Computed values

Task: estimate the PBEsol on HSE06 geometries result for the $\mathrm{Sn_{Hf}}$–$\mathrm{N_{i}}$ complex in m-HfO$_{2}$ (charge +2, spin 1/2, about C1 symmetry, nucleus: O with 1 N at 1.34 Å and 2 Hf at 2.19 to 2.26 Å, 1.34 Å from the atom with the most spin).
Answer: isotropic ¹⁷O hyperfine coupling a -7.86 MHz, axial ¹⁷O hyperfine coupling b (A∥ = a + 2b) -27.9 MHz, quadrupole coupling eQVzz/h of ¹⁷O -10.4 MHz and net spin on the atom (in its Voronoi cell) 0.158 electrons